First-principles data

* Cl-covered Si(001)-2×1, reaction GeH2(g) + Cl* → GeH2Cl* (insertion in a surface bond) at a surface Ge atom next to Ge, 2.36 nm² cell: r2SCAN+rVV10 new Ge-Ge bond length in the product 2.45 Å, length of the newly formed Ge-Cl bond in the product 2.15 Å